Simulation summary

MACE-MPA-0 (machine-learned potential) gives Mo2Ti3Ta (P4/mmm) a V/N of 16.8 Å³/atom. AM05 gives the (10-11) surface of ScVO3 (R-3) (8.5 Å film) (remark: doubtful: it includes the strain energy of another functional's geometry) a surface energy per unit area of 1.81 J m⁻². HSE06 predicts that the (11-20) face of Rb3HCl2 (P-3m1) (t_film = 9.0 Å) has a calculated minimum direct band gap of 3.594 eV. PET-OMat-S (machine-learned potential) predicts that the Si_Ge defect in Al3PdCa3Ge2 (P31m) (1 of 6 replaced) has a substitution energy of 0.34 eV. AM05 gives the (100) face of ScGeTe (P4/nmm) (t_film = 13.4 Å) (remark: doubtful: it includes the strain energy of another functional's geometry) a surface energy per unit area of 1.05 J m⁻². LDA gives the (001) face of HfAu (P4/nmm) (t_film = 6.3 Å) a density of states N(E) averaged over approximately E_F ± 0.2 eV of 2.044 states/eV per atom. HSE06 predicts that the (110) face of Mo3Ta2 (P4/mmm) (t_film = 4.5 Å) has a calculated VBM–CBM gap of 0.00 eV. HSE06 gives the As_Ge defect in PdGeS (Pca21) (1 of 8 replaced) a calculated largest energy gap near the Fermi level of 0.335 eV and a calculated ε(lowest unoccupied) − ε(highest occupied) of 0.000 eV.